Simulation summary

Crystal  Case  Method  Remark  Bond dissociation energy D_0 [eV]
gas-phase dissociation MnCp(CO)(CNMe) → MnCp(CO) + CNMe  CNMe: methyl isocyanide  r2SCAN-D4//ωB97X-D3(BJ)  not checked against measurements; a ground state's spin is unsure  1.66
gas-phase dissociation Co(C2Me2)(CO)2(NO) → Co(C2Me2)(CO)2 + NO  C2Me2: 2-butyne  ωB97M-V//ωB97X-D3(BJ)  not checked against measurements; spin-contaminated  0.83
gas-phase dissociation La(OEt)3 → La(OEt)2 + OEt  -  ωB97M-V//ωB97X-D3(BJ)  not checked against measurements; a structure keeps a stray imaginary mode  4.63
gas-phase dissociation InF3(NCMe) → InF3 + MeCN  NCMe: acetonitrile  CCSD(T)//ωB97X-D3(BJ)  not checked against measurements  1.14
gas-phase dissociation ScH(tBu)2 → ScH(tBu) + tBu  -  PBE0-D3(BJ)//ωB97X-D3(BJ)  not checked against measurements  2.48
gas-phase dissociation AlBr3(PMe3) → AlBr3 + PMe3  -  CCSD(T)//ωB97X-D3(BJ)  not checked against measurements  1.58
MoCl5·THF(g) → MoCl5(g) + THF(g)  thf: tetrahydrofuran  ωB97M-V//ωB97X-D3(BJ)  not checked against measurements  0.89
the gas-phase dissociation CrCp(CO)(NO) → CrCp(NO) + CO  -  B2GP-PLYP-D3(BJ)//ωB97X-D3(BJ)  not checked against measurements; a ground state's spin is unsure; spin-contaminated  1.25